| Crystal | Symmetry | Functional | N(E_F) with SOC [per eV per atom] |
|---|---|---|---|
| NiPdAu₂O₄ | C2/m | r2SCAN+U | 0.08 |